DFT results

Task: estimate the WC result for cubic Nb4CN3 (Pm-3m, #221).
Answer: density of states N(E) averaged over approximately EF ± 0.4 eV 0.464 states/eV per atom